Computed values

When Mg on Hf's site next to N on O's site in HfZrO4 (space group Pc) (polar orthorhombic phase, Hf and Zr in alternate (001) planes, charge +2, spin 1/2, on the O site with 2 Hf and 1 Zr at a mean 2.11 Å, about C1 symmetry) is calculated with HSE, the combined contribution of all hafnium atoms to the net spin magnetisation is 0.01 electrons, the combined contribution of all magnesium atoms to the net spin magnetisation is 0.00 electrons, the combined contribution of all nitrogen atoms to the net spin magnetisation is 0.60 electrons, the combined contribution of all oxygen atoms to the net spin magnetisation is 0.38 electrons and the combined contribution of all zirconium atoms to the net spin magnetisation is 0.02 electrons. When the reaction F(g) → F(surface) on clean Ir(100) surface after uptake of 0.9 F atoms/nm² (cell area 1.18 nm²) is calculated with rev-vdW-DF2//r2SCAN+rVV10 (remark: r2SCAN+rVV10 missed its lab check), the mean energy of reaction for building up this coverage from zero is -3.87 eV.